Task: estimate the LDA result for CdZn<sub>4</sub>SeTe<sub>4</sub> in Imm2, No. 44.
Answer: heat of formation -0.43 eV per atom

Q: What does PBEsol+DMFT give for HfVS2Se2 in P-3m1 (on the lattice of HfTaS2Se2)?
A: The calculated energy band gap is 0.00 eV.

Q: What does LDA give for CrV<sub>3</sub>C<sub>2</sub>N<sub>2</sub> in P-6m2, No. 187?
A: The average DOS within approximately ±0.2 eV of the Fermi level is 0.748 states/eV per atom and the largest local spin magnetic moment μ<sub>spin</sub> is 0.000 Bohr magnetons.

Task: estimate the PBEsol result for C14 YOs2 in P63/mmc (+2.4% biaxial strain in the (0001) plane).
Answer: average DOS within approximately ±0.4 eV of the Fermi level 0.989 states/eV per atom and mean in-plane normal stress in the tension-positive convention 5.436 GPa

Task: estimate the MVS result for MgSc<sub>2</sub>N in P6<sub>3</sub>/mmc, No. 194.
Answer: average DOS within approximately ±0.2 eV of the Fermi level 0.878 states/eV per atom

Task: estimate the PBEsol result for Mn<sub>2</sub>PtPdNi<sub>2</sub> in P4/mmm, No. 123 (at 6 GPa).
Answer: unit-cell parameter a 2.746 angstrom, unit-cell parameter c 9.971 angstrom, volumetric mass density 11.68 g/cc, average nearest-neighbor distance 2.498 angstrom, shortest Pd nearest-neighbour distance 2.642 angstrom and d<sub>max</sub> from Pd to its first coordination shell 2.746 angstrom

Q: What does r2SCAN+SOC give for TaNb<sub>2</sub>MoC<sub>4</sub> in P1, No. 1 (P1 order) (remark: doubtful: the cells may differ in a second way, such as a distortion that only some of them made, so their differences needn't come from the stated change)?
A: The average DOS within approximately ±0.4 eV of the Fermi level is 0.284 states/eV per atom.

Q: What does HSE06 give for gadolinium orthoniobate (GdNbO<sub>4</sub>) in C2/c, No. 15 (+2% uniaxial strain along [010])?
A: The total magnetic moment per atom is 1.17 μB per atom.